Computed values

Task: estimate the r2SCAN result for an O vacancy plus added NH near the interface between amorphous Al2O3 and the amorphous InGaZnO4 beneath it (1.5 Å deep in a-InGaZnO4, measured from interface 1) (remark: one site in one model; a nearby site is lower; a lower state of another sort isn't counted; a lower structure may be missing; the passivant doesn't stay bonded at the defect; includes a wider rearrangement of the stack; an unsure charge correction; not checked against measurements).
Answer: Eb vs. free NH radical (EF = E_VBM of a-InGaZnO4, positive if bound) 6.20 eV and energy gained on binding a free NH radical with the Fermi energy at midgap in amorphous InGaZnO4 3.29 eV